DFT results

compound; space group; system; functional; result
MgCdZnS3; P3m1; Hg substituting for Cd (site 2 of 2), 1 in 6; HSE06@PBE; "theoretical width of the largest electronic gap close to EF 2.393 eV; theoretical energy separation between the highest filled and lowest empty states 2.393 eV"
ordered Ta0.5Nb0.5P; #7; -; PBEsol; ΔEf -1.07 eV atom⁻¹
wurtzite CdSe; -; (10-10) surface, film thickness 7.6 Å; PET-MAD-S 1.6 (machine-learned potential); surface formation energy 0.32 J/m²
cubic antiperovskite Na3OCl; -; phosphorus-for-oxygen substitution, P doping level: 25%; PBEsol; "net μ_spin per cell 1 μB; largest on-site spin moment 0.348 μB"